First-principles data

## gas-phase dissociative ionization e⁻ + MoO2Cl(OEt) → MoOCl(OEt) + O⁺ + 2 e⁻
PBE0-D3(BJ)//ωB97X-D3(BJ) results
remark: not checked against measurements
0 K thermochemical limit for the reaction: 19.95 eV

## non-crystalline In–Ga–Zn oxide with [In]:[Ga]:[Zn] = 1:2:1, Zn atom (bonded to 4 O; to 5 O without the defect; 2.53 Å from the defect) at an O vacancy holding one H (charge -1; as H on metal; the missing O was bonded to 1 In, 1 Ga and 1 Zn; nearest metals Ga at 1.7 Å, In at 2.1 Å, Zn at 2.5 Å, Ga at 2.9 Å and Ga at 3.1 Å)
HSE06 on r2SCAN geometries results
remark: such values missed their lab check; a learned potential made the glass; it may ionize in a larger cell; metals trap two of the electrons, and in HSE06 such forms are almost never as stable as charge +1
C_Q(⁶⁷Zn): -33.5 MHz

## CH2NC* → CH2* + CN* on Al/Rh-terminated RhAl(110)
harmonic transition-state theory on RPBE//rev-vdW-DF2 results
lg(k_fwd/s⁻¹) at 200 °C: 7.2
lg(k_fwd/s⁻¹) at 300 °C: 8.4
lg(k_fwd/s⁻¹) at 400 °C: 9.1
log10 of the backward rate constant in site⁻¹ s⁻¹ at 300 °C and unit coverages: 7.0

## the reaction Ni(EtCp)* → Ni* + (EtCp)* on Al/Ni-terminated NiAl(110)
RPBE//rev-vdW-DF2 results
activation energy from the adsorbed reactant: 2.10 eV

## gas-phase adduct of TiF4 with CH3OH preceding protonolysis to Ti(CH3O)F3 and HF, singlet state
PBE0-D3(BJ)//ωB97X-D3(BJ) results
remark: not checked against measurements
ΔH_298 with respect to the isolated reactants: -53.8 kJ/mol

## the aqueous cleavage of the Ge-H bond of GeH(GeH3)2-H (a cluster model of germanium) by water (helped by F⁻), 3 further explicit waters, etchant at 1 mol/L, direct path with no adduct
ωB97M-V/C-PCM//B3LYP-D4 results
remark: this method missed its lab check
Gibbs free energy of association of the separated reactants into the reactant complex at 25 °C: 39.0 kJ/mol
ΔG‡ vs. separated reactants (Ge–O formation, Ge–H cleavage, H transfer, 25 °C): 157.0 kJ/mol
Gibbs free energy of the product complex relative to the separated reactants at 25 °C: 36.9 kJ/mol

## Ag ad-cluster of 4 atoms on Mo(110), unreacted adsorbed state
DFT-PBEsol results
remark: the same calculation in r2SCAN+rVV10 missed its lab check
energy of the heaped or upright form less the flat-lying form: 1.05 eV

## one Ir atom on free-standing monolayer 1H-MoS2 with a vacancy of one Mo and three of its S neighbours (cut from the upper face)
rev-vdW-DF2 on r2SCAN+rVV10 geometries results
remark: the same calculation in r2SCAN+rVV10 missed its lab check; the top is a crossing of two electronic states
penetration transition-state energy vs. free atom: -8.21 eV
E_TS for penetration vs. adatom on the pristine sheet: -4.76 eV